Calculated properties

diamond (carbon), substitutional silicon next to substitutional nitrogen (Si_{C}–N_{C}), charge 0, spin 1/2, about Cs symmetry, nucleus: C with 4 C at 1.49 to 1.55 Å, 1.49 Å from the atom with the most spin by r2SCAN on HSE06 geometries (remark: in a test radical the isotropic part was over 25% off the all-electron value) -> A_iso(¹³C) -18.0 MHz, dipolar ¹³C hyperfine coupling constant T (A∥ = a_iso + 2T) 0.80 MHz
4H-carborundum (P6_3mc), silicon vacancy next to a sulfur-on-carbon substitution (V_{Si}–S_{C}), 4H polytype, charge +1, spin 3/2, on the hexagonal site of Si and the quasi-cubic site of C, about Cs symmetry, nucleus: C with 4 Si at 1.88 to 1.90 Å, 2.91 Å from the atom with the most spin, mean of 2 alike by DD-PBE0 on HSE06 geometries (remark: a state with opposed spins is lower; the ground state is unsure) -> A_iso(¹³C) 5.99 MHz, dipolar ¹³C hyperfine coupling constant T (A∥ = a_iso + 2T) 1.51 MHz, atomic spin population (Voronoi partitioning) 0.041 electrons